According to r²SCAN, trigonal Br₂FN₃Sr₆ [P3̄m1, trigonal] has a Sr–N nearest-neighbor distance of 2.61 Å, a Sr–F nearest-neighbor distance of 2.78 Å and a Sr–Br nearest-neighbor distance of 3.25 Å.
At the r2SCAN+rVV10 level, monoclinic Ba₂Hg₃Sb₂ [C2/m, monoclinic] shows a nearest-neighbour Hg–Hg distance of 2.83 Å, a Hg–Sb nearest-neighbor distance of 3.00 Å and a Ba–Sb nearest-neighbor distance of 3.50 Å.